| crystal | space group | case | method | remark | result |
|---|---|---|---|---|---|
| baddeleyite (zirconium dioxide) | - | Sc-for-Zr substitution neighboring a vacancy on the O sublattice, charge +2, spin 1/2, on the O site with 3 Zr at a mean 2.09 Å, about C1 symmetry, nucleus: Zr with 7 O at 2.04 to 2.28 Å, 4.66 Å from the atom with the most spin | r²SCAN on HSE06 geometries | - | ⁹¹Zr nuclear quadrupole coupling constant (NQCC) -25.0 MHz; ∫(ρ↑ − ρ↓) dV over the atom's Voronoi cell 0.002 electrons |
| HZO | Pc, no. 7 | Ag-for-Hf substitution, polar orthorhombic phase, Hf and Zr in alternate (001) planes, charge 0, spin 1/2, about C1 symmetry, nucleus: Zr with 7 O at 2.02 to 2.27 Å, 2.1 Å from the atom with the most spin | PBEsol on HSE06 geometries | not checked against measurements; the sign means little, as η is near 1 | ⁹¹Zr nuclear quadrupole coupling constant (NQCC) -29.8 MHz |
| zircon (ZrSiO4) | - | F-for-O substitution neighboring a N-for-O substitution, charge -1, spin 1/2, about Cs symmetry, nucleus: Zr with 7 O at 2.15 to 2.32 Å and 1 F at 2.26 Å, with the most spin | DFT-HSE06 | not checked against measurements; this charge is never the stable one | ⁹¹Zr nuclear quadrupole coupling constant (NQCC) -49.1 MHz; η 0.61 |
| alpha-quartz silicon dioxide | P3221, no. 154 | S-for-O substitution neighboring a Zr-for-Si substitution, charge +1, spin 1/2, about C1 symmetry, nucleus: Zr with 5 O at 1.90 to 2.57 Å and 1 S at 2.75 Å, part of the defect, 2.75 Å from the atom with the most spin | r²SCAN on HSE06 geometries | - | ⁹¹Zr nuclear quadrupole coupling constant (NQCC) -78.8 MHz; ∫(ρ↑ − ρ↓) dV over the atom's Voronoi cell -0.012 electrons |
| monoclinic hafnia | - | Zr-for-Hf substitution neighboring a Zr-for-Hf substitution, charge -1, spin 1/2, about C1 symmetry, nucleus: Zr with 7 O at 2.09 to 2.30 Å, part of the defect and with the most spin | DFT-HSE06 | not checked against measurements | ⁹¹Zr nuclear quadrupole coupling constant (NQCC) -18.2 MHz; η 0.74 |
| aluminum nitride | - | Si-for-Al substitution neighboring a Zr-for-Al substitution, charge +1, spin 1/2, about C1 symmetry, nucleus: Zr with 5 N at 2.03 to 2.73 Å, part of the defect and with the most spin | DFT-HSE06 | not checked against measurements | ⁹¹Zr nuclear quadrupole coupling constant (NQCC) -21.0 MHz; η 0.69 |
| A-type lanthana | - | F-for-O substitution neighboring a Zr-for-La substitution, charge -1, spin 1/2, on the O site with 6 La at a mean 2.73 Å, about C1 symmetry, nucleus: Zr with 5 O at 2.05 to 2.20 Å, part of the defect, 4.22 Å from the atom with the most spin | DFT-HSE06 | the cell is far too small for this state | ⁹¹Zr nuclear quadrupole coupling constant (NQCC) -71.1 MHz; η 0.28; ∫(ρ↑ − ρ↓) dV over the atom's Voronoi cell 0.001 electrons; net p-electron spin within the atom's projector augmented-wave sphere 0.001 electrons; Nd↑ − Nd↓ in the atom's PAW sphere -0.002 electrons |
| cubic Y2O3 | Ia-3 | Zr on Y's site next to Zr on Y's site, charge -1, spin 1/2, on the Y site with 6 O at a mean 2.28 Å and the Y site with 6 O at a mean 2.28 Å, about C1 symmetry, nucleus: Zr with 6 O at 2.10 to 2.81 Å, part of the defect, 3.49 Å from the atom with the most spin | DFT-HSE06 | not checked against measurements | ⁹¹Zr nuclear quadrupole coupling constant (NQCC) -55.8 MHz; η 0.29 |